Calculated properties

Formula  Space group  System  Theory  Remark  Result
chlorine incorporated in place of oxygen in a low-density amorphous InGaZnO₄ network (mass density 5.53 g/cm³)  -  at an O site originally bonded to Ga at 1.81 Å, Ga at 1.90 Å, In at 2.14 Å, Fermi level at the conduction band minimum, against ½Cl2 and ½O2  HSE06 (relaxed in HSE06)  a learned potential made the glass; not checked against measurements; one site in one model; the ion has left its site, so it's more like an interstitial near a neutral vacancy  defect formation energy, q = -1 2.49 eV
(1 0 11)[010] symmetric tilt grain boundary in WSi₂ with the C11b structure  -  -  r2SCAN meta-GGA  not checked against measurements  work of separation (W_sep) 3.50 J m-2
one Y atom on suspended single-layer 1H-MoS₂ with two vertically aligned S vacancies, one per face  -  where it lands  r2SCAN+rVV10  this method missed its lab check  distance of the atom from the monolayer mid-plane 2.29 Å
oxygen vacancy in TiN(001)/a-ZrO₂/TiN(001) stack with 5.2 extra O atoms per nm²  -  1.9 Å from the electrode's outer plane at interface 1, at a site bonded to 1 Ti + 2 Zr, 8.6×10¹³ per cm²  HSE06 hybrid DFT  one site in one model; only metastable here; includes a wider rearrangement of the stack; not checked against measurements  E_form (E_F = electrode Fermi level, μ referenced to molecular O₂) 5.50 eV; E(O in the electrode on an inner N site, that N displaced towards or into the interface) − E(O at this site) 5.33 eV; energy change on transferring O from this site to a pre-existing N vacancy in the gate metal (negative if favorable) 1.16 eV; interface segregation energy of O from this site, nearer interface (negative if favourable) 4.38 eV
C2H2 adsorbed on Al/Ir-terminated IrAl(110)  -  -  detailed balance with unit sticking on optB88-vdW//rev-vdW-DF2  the same calculation in rev-vdW-DF2 missed its lab check on binding energies  log10 k_des(200 °C) in s⁻¹ -9.8; log10 k_des(300 °C) in s⁻¹ -5.1; log10 k_des(400 °C) in s⁻¹ -1.8
hydroxylated bixbyite In2O3(111), with 3.4 bridging OH per nm²  -  reaction OH* + MeSO3H → O3SMe* + H2O (surface group's replacement), 1.78 nm² cell  rev-vdW-DF2//r2SCAN+rVV10  not checked against measurements; the product isn't quite the equation's  energy change on going from the separated reactants to the separated products -1.18 eV; reaction energy from separated reactants to adsorbed products, before desorption -2.08 eV; desorption energy of the gaseous product 0.90 eV
clean (100) surface of TiN  -  reaction Mo(NMe2)4 → C8H23MoN4* + H* (by C-H scission, on the surface's metal atoms; Mo(NMe2)4 = tetrakis(dimethylamido)molybdenum), 1.16 nm² cell, gas at 10 Pa  transition-state theory on rev-vdW-DF2//r2SCAN+rVV10  this method missed its lab check on sticking probabilities; crowded by its periodic images; the path was followed in a higher electronic state  log10 k_fwd (k_fwd in s⁻¹, adsorbed reactant) at 250 °C 12.0; log10 of the reaction probability per impingement at T = 250 °C 0.0
[1-10](221) symmetrical tilt boundary in rutile-type TiO₂  -  -  HSE06 hybrid DFT  not checked against measurements; may depend on the cell's size  work of separation (W_sep) 1.11 J m-2
OH-terminated amorphous Al₂O₃ (7.2 OH nm⁻²)  -  reaction O-H* + Mo(PhEt)2 → O-Mo(PhEt)(PhEt·H)* (Mo(PhEt)2 = bis(ethylbenzene)molybdenum) at a full inhibitor layer of butylphosphonic acid (bound by BuPO3H2 + OH* → PC4H10O3* + H2O; 5.4 per nm²), 1.11 nm² cell, gas at 10 Pa  transition-state theory on HSE06-D3(BJ)//r2SCAN+rVV10  not checked against measurements; a surface atom is drawn up, over an unknown barrier; crowded by its periodic images; from a constrained structure, not a true saddle; one patch of a glass that a learned potential made; the reference layer relaxed to a lower form; the slab has a lower form; with estimated vibrations  log10 k_fwd (k_fwd in s⁻¹, adsorbed reactant) at 250 °C -143.8
SiF₃CH₃ adspecies on the Si-terminated (011) surface of PtSi (cell axes b < a < c)  -  -  rev-vdW-DF2  this method missed its lab check  adsorption energy ΔE_ads (exothermic negative) -0.29 eV; formation energy ΔE_f with respect to gaseous CH₄, SiH₄, HF and H₂ -4.15 eV
a-In–Ga–Zn–O with cation ratio In:Ga:Zn = 2:1:2  -  Ga atom (bonded to 4 O; to 5 O without the defect; 2.19 Å from the defect) at an O vacancy holding one H (charge +1; as H on metal; the missing O was bonded to 1 In, 1 Ga and 2 Zn; nearest metals Zn at 2.0 Å, Zn at 2.0 Å, Ga at 2.2 Å, In at 2.9 Å and Zn at 3.1 Å)  r2SCAN meta-GGA  not checked against measurements; a learned potential made the glass; includes a lasting rearrangement of the glass; without the cell's charged background, about 0.2 eV higher per unit of positive charge; with the core hole its sign may differ  Ga 1s binding energy shift in the initial-state approximation, relative to the Ga mean in the pristine film 0.41 eV; initial-state Ga 1s core-level binding energy shift relative to the same atom in the defect-free structure 0.67 eV
reaction MoH2(EtCp)2(g) + 14 H2O(g) → Mo(s) + 14 CO(g) + 24 H2(g)  -  -  optB88-vdW//rev-vdW-DF2  this method missed its lab check, putting depositions too far uphill  electronic reaction energy ΔE_r 22.90 eV; free energy of reaction, ΔG_r, at 200 °C and a partial pressure of 1 bar for each gas 3.38 eV; free energy of reaction, ΔG_r, at 300 °C and a partial pressure of 1 bar for each gas 0.35 eV; free energy of reaction, ΔG_r, at 400 °C and a partial pressure of 1 bar for each gas -2.72 eV
hexagonal NbSi₂ (niobium silicide)  P6₂22  randomly located silicon vacancy defects (V_Si), 5.8 per 100 lattice sites, or 9% of the Si sites  DFT (PBEsol)  -  D_calc 5.57 g/cm3; (V − V_perfect)/V_perfect at equal number of lattice sites (uncertainty ≥ 0.5 pp) -0.8 %
initially clean Cu(110) with 1.4 Cl atoms added per nm²  -  recoil ejection of CuCl from the surface, kick along the outward normal to the group CuCl as a whole with ligands that it shared with its neighbours, which has 7 Cu-Cu and 1 Cl-Cu bonds to the surface and whose Cu lies 1.83 Å below the highest atom, 0.72 nm² cell at 0 K, one trajectory after a recoil of 4.452 eV  r2SCAN molecular dynamics  -  perpendicular kinetic energy E_⊥ of CuCl at 20.61 fs 3.68 eV; perpendicular kinetic energy E_⊥ of CuCl at 37.28 fs 2.84 eV; perpendicular kinetic energy E_⊥ of CuCl at 63.94 fs 1.84 eV; perpendicular kinetic energy E_⊥ of CuCl at 90.71 fs 1.19 eV; perpendicular kinetic energy E_⊥ of CuCl at 130.9 fs 0.61 eV; perpendicular kinetic energy E_⊥ of CuCl at 184.48 fs 0.27 eV
aqueous cleavage of the Ga-N bond of [Ga(OH)3-NH2]⁻ (a cluster model of GaN in an alkali) by F⁻  -  3 further explicit waters, etchant at 1 mol/L, a path on which the metal first binds the new group  ωB97M-V/SMD//B3LYP-D4  this method missed its lab check; continuum solvation is poor at so high a charge; the metal has fewer neighbors than in many solids, so may react far more easily than its film; the metal may hold too few waters; ωB97M-V's barriers on metals are below measured ones  Gibbs energy of activation at 25 °C taken as the largest increase from the reactants or any preceding minimum 47.5 kJ/mol; log10 of the reaction rate per bond in 1/s from the Eyring equation at 25 °C with 1 M etchant 4.5
uncoated Cu₂O(111) substrate  -  ordered monolayer of the carboxylic acid C7H5F9O2 (R-COOH → RCOO* + H*, R = 1H,1H,2H,2H-perfluorohexyl, H* on a surface anion), 3.23 molecules per nm², 1 per cell  BEEF-vdW on rev-vdW-DF2 geometries  not checked against measurements; a non-stoichiometric surface may be more stable; protons moved, so the layer isn't quite the equation's product; includes a rearrangement of the surface  average reaction energy per adsorbate (uncoated surface and gas as reference, negative = favourable) -1.83 eV
In3AlAs4  P-43m  Sn on In's site, an ordered alloy, with the pure elements as reservoirs  rev-vdW-DF2 with HSE06 band edges  not checked against measurements  defect formation energy with E_F halfway between the VBM and CBM 0.21 eV; most stable charge state with the Fermi level at midgap 1 e
CF₂O* → CF₂* + O* on Co(0001)  -  -  harmonic transition-state theory on optB88-vdW//rev-vdW-DF2  the same calculation in rev-vdW-DF2 missed its lab check on barriers  log10(k_f/s⁻¹) at 200 °C 6.3; log10(k_f/s⁻¹) at 300 °C 7.5; log10(k_f/s⁻¹) at 400 °C 8.3; log₁₀(k_−1/s⁻¹), reverse step, per site with θ = 1 for each reacting adsorbate, T = 300 °C 4.3; log10 of the reactive sticking probability at 300 °C -4.7
interstitial hydrogen in amorphous indium gallium zinc oxide (In:Ga:Zn = 4:2:3)  -  mean over 6 sites with 1 In + 1 Zn around the site, Fermi level at the conduction band minimum, against ½H2  HSE06 hybrid DFT  a learned potential made the glass; not checked against measurements  DFE in charge state -1 (hydride only in charge state -1) 1.13 eV
a-In–Ga–Zn–O with cation ratio In:Ga:Zn = 2:2:1  -  Zn atom (neighbours O at 1.94, 1.97, 2.00 and 2.00 Å; nearest metal Ga at 3.05 Å; 2.59 Å from the defect) at interstitial H (charge +1; as a hydroxyl; nearest metals Zn at 2.4 Å, In at 2.4 Å, Zn at 2.6 Å, Ga at 2.7 Å and Zn at 2.9 Å)  r2SCAN meta-GGA  such values missed their lab check; a learned potential made the glass  ⁶⁷Zn quadrupolar coupling constant C_Q 25.1 MHz; η_Q 0.50
zinc-blende GaSb  F-43m  Te on Sb's site, charge +1, no free-carrier scattering, 1e20 defects/cm³  HSE06 (partly with r2SCAN force constants) + T-matrix and Boltzmann transport  the same calculation in r2SCAN missed its lab check on dopants that give free carriers; the defect's scattering is probably a little low  mean defect scattering rate of 0.5 THz phonons 0.0056 ns⁻¹; mean defect scattering rate of 1 THz phonons 0.15 ns⁻¹; mean defect scattering rate of 1.5 THz phonons 3.2 ns⁻¹; mean defect scattering rate of 2 THz phonons 8.0 ns⁻¹; mean defect scattering rate of 3 THz phonons 2.9 ns⁻¹
the reaction SiClOC(CH3)(CHC(CH3)(O))* → SiOC(CH3)(CHC(CH3)(O))* + Cl* on Si-terminated CoSi2(111)  -  -  rev-vdW-DF2  -  Si-Cl bond length in the transition state (breaking bond) 3.12 Å; imaginary frequency of the transition state (magnitude, rigid slab) 61 1/cm; total net Bader charge of the adsorbed species in the TS geometry -1.76 e; ZPE correction to the forward barrier -0.03 eV
substitutional Zr atom occupying the Nb site at the (11-20) wall between 180° domains in R3c LiNbO₃  -  the Y wall, charge -1, defect at (0, 0, 0) of the non-polar parent's rhombohedral cell, one defect per 82 Å² of wall  PBEsol on r2SCAN+rVV10 geometries  not checked against measurements  E_b of the pristine domain wall (same wall area) 0.172 eV
orthorhombic Sr₂Rh₅B₄ (strontium rhodium boride)  Fmmm  r2SCAN structure, axes a < b < c  r2SCAN+SOC + Boltzmann transport with a constant mean free path  the same calculation in r2SCAN missed its lab check  apparent carrier conc. n_Hall at 295 K (from magnitude of avg. R_H) 1.39 ×10²² cm⁻³; Hall mobility at 295 K divided by the mean free path in nm 2.30 cm2/V·s
zinc-blende GaAs  -  point defect Irᵢ, net spin 1 μB at charge +2 and 2 μB at charge +1  DD-r2SCAN + one-dimensional multiphonon theory with HSE06 coupling  the spin is unsure; from an extrapolated curve; such values missed their lab check badly, and real capture can be far faster  hole capture cross-section σ_p at room temperature via direct multiphonon emission, defect charge q = +1 before capture 1.6e-15 cm²
β-Si₃N₄  -  point defect Mn(Si), charge +1, spin 1, about Cs symmetry, nucleus: Si with 4 N at 1.72 to 1.77 Å, 3.11 Å from the atom with the most spin, mean of 2 alike  PBEsol on HSE06 geometries  -  integrated spin magnetization in the atom's Voronoi volume 0.009 electrons
OH-terminated amorphous HfO₂ (6.7 OH nm⁻²)  -  reaction [C4H9O3P]H* + Hf(NMe2)4 → [C4H9O3P]Hf(NMe2)3* + HNMe2 (Hf(NMe2)4 = tetrakis(dimethylamido)hafnium) at a full inhibitor layer of butylphosphonic acid (bound by BuPO3H2 + OH* → PC4H10O3* + H2O; 3.3 per nm²), less one molecule per cell,, 1.19 nm² cell, gas at 10 Pa  transition-state theory on ωB97M-V//r2SCAN+rVV10  not checked against measurements; from a constrained structure, not a true saddle; one patch of a glass that a learned potential made; the top may be a constrained point on the way into the layer; the true top may be higher; with estimated vibrations  log10(r_net / s⁻¹) per site at 150 °C, competing reactions neglected 0.9; log10(r_net / s⁻¹) per site at 250 °C, competing reactions neglected -0.5; log10(r_net / s⁻¹) per site at 350 °C, competing reactions neglected -1.5
cleavage of a bond to Cl in SiClN(C(CH₃)(NCH₃))(CH₃)* forming SiN(C(CH₃)(NCH₃))(CH₃)* and Cl* on CsCl-type RuSi(110) terminated by a mixed Ru/Si layer  -  -  harmonic transition-state theory on r2SCAN+rVV10//rev-vdW-DF2  the same calculation in rev-vdW-DF2 missed its lab check on barriers; the surface itself rearranges; a lower minimum than the products' lies just after the saddle  log₁₀(k_−1/s⁻¹), reverse step, per site with θ = 1 for each reacting adsorbate, T = 300 °C 11.2
the reaction Al(N(CH3)2)(Cp)* → Al(N(CH3)2)* + (Cp)* on Al-terminated Al3Ti(110)  -  -  RPBE//rev-vdW-DF2  the saddle has no imaginary mode on a rigid slab  activation energy from the adsorbed reactant 0.90 eV
gaseous GeHF2Cl  -  name: chlorodifluorogermane  ωB97M-V//ωB97X-D3(BJ)  -  IP_vert 12.67 eV
Y impurity replacing Zr at the 180° DW on (100) in the polar o-phase (Pca2_1) of ZrO₂  -  with the tetragonal pattern kept and the polar layers in register, charge -1, defect at (0, 0, 0) of the non-polar parent's cell, one defect per 51 Å² of wall, wall moving with oxygen staying in its cation tetrahedron  PBEsol on r2SCAN+rVV10 geometries  not checked against measurements; depends on the cell's width  E_b of the pristine domain wall (same wall area) 0.198 eV
bond scission CH₃CH₂OH(a) → CH₃CHOH(a) + H(a) on Ru(0001) with an ethylbenzene adlayer of 1.3 molecules/nm²  -  1.59 nm² cell, PhEt: ethylbenzene  optB88-vdW//rev-vdW-DF2  the same calculation in rev-vdW-DF2 missed its lab check on clean surfaces' barriers; the clean surface's cell may differ in width  ΔE_TS relative to the clean surface (gas-phase reference for both) 0.26 eV